{"formula": "the reaction RuH(PF2)2(PF3)* → RuH(PF2)(PF3)* + PF2* on Ru(0001)", "xc": "rev-vdW-DF2", "remark": "an earlier saddle may be higher", "Ru-P bond length in the transition state (breaking bond) [Å]": 3.30, "ν‡ (magnitude of the imaginary frequency, fixed slab) [cm-1]": 66, "net Bader charge of the adsorbate at the transition state [e]": -0.47, "E_ZPE(TS) − E_ZPE(IS) [eV]": 0.02}
{"formula": "RuH2(PF3)2* → RuH2(PF3)* + PF3* on Al-terminated RuAl(100)", "xc": "rev-vdW-DF2", "Ru-P bond length in the transition state (breaking bond) [Å]": 3.89, "ν‡ (magnitude of the imaginary frequency, fixed slab) [cm-1]": 31, "net Bader charge of the adsorbate at the transition state [e]": -2.19, "E_ZPE(TS) − E_ZPE(IS) [eV]": -0.05}